DFT results

Compound, Symmetry, Case, Theory, Quadrupole coupling eQVzz/h of ⁶⁹Ga [MHz], Field-gradient asymmetry η, Net spin on the atom (in its Voronoi cell) [electrons], Net s spin on the atom (in its PAW sphere) [electrons], Net p spin on the atom (in its PAW sphere) [electrons], Net d spin on the atom (in its PAW sphere) [electrons]
wurtzite gallium nitride, "P63mc, no. 186", "Ge–Li complex (Ge_Ga–Li_Ga), charge +1, spin 1, about C1 symmetry, nucleus: Ga with 4 N at 1.93 to 1.95 Å, 3.88 Å from the atom with the most spin", HSE06, 14.1, 0.34, -0.005, -0.006, -0.009, 0.010